First-principles data

Compound; Symmetry; System; Functional; Remark; Result
AlN; -; (Be_Al–V_Al) defect complex, charge -1, spin 3/2, about Cs symmetry, nucleus: N with 3 Al at 1.85 to 1.86 Å, 3.47 Å from the atom with the most spin, mean of 2 alike; PBEsol on HSE06 geometries; "a state with opposed spins is lower; the ground state is unsure"; "¹⁴N Fermi contact hyperfine constant 7.45 MHz; axial part b of the ¹⁴N hyperfine interaction (A∥ = a_iso + 2b) 7.67 MHz; ¹⁴N nuclear quadrupole coupling constant 3.22 MHz; N↑ − N↓ in the atom's Voronoi cell 0.520 electrons"
BN; F-43m, No. 216; (C_N–Mg_B) defect complex, charge +1, spin 1/2, about C1 symmetry, nucleus: N with 4 B at 1.55 to 1.58 Å, 2.39 Å from the atom with the most spin; DD-PBE0 on HSE06 geometries; probably depends on the cell's size; "¹⁴N Fermi contact hyperfine constant 4.20 MHz; axial part b of the ¹⁴N hyperfine interaction (A∥ = a_iso + 2b) 3.66 MHz; ¹⁴N nuclear quadrupole coupling constant 0.46 MHz; N↑ − N↓ in the atom's Voronoi cell 0.057 electrons"
wurtzite GaN; P63mc; Be on Ga's site, charge 0, spin 1/2, about C3v symmetry, nucleus: N with 1 Be at 1.71 Å and 3 Ga at 1.95 to 1.97 Å, 3.31 Å from the atom with the most spin, mean of 3 alike; r²SCAN on HSE06 geometries; in a test radical the isotropic part was over 25% off the all-electron value; "¹⁴N Fermi contact hyperfine constant 1.92 MHz; axial part b of the ¹⁴N hyperfine interaction (A∥ = a_iso + 2b) 1.30 MHz"